DFT results

Q: What does r2SCAN+rVV10 give for a single Ta adatom on Si(111), with one CH3 on each top Si atom (unreacted with the surface) (remark: this method missed its lab check; may include a change of the surface itself; rests on an intact structure that is metastable against reacting with the surface; a lower structure may have been missed)?
A: The energy released on adsorbing a free atom from vacuum (positive if exothermic) is 0.26 eV.

Q: What does r2SCAN+rVV10 give for a single Ru adatom on uncoated TiN(100) (unreacted with the surface) (remark: this method missed its lab check)?
A: The energy released on adsorbing a free atom from vacuum (positive if exothermic) is 3.64 eV.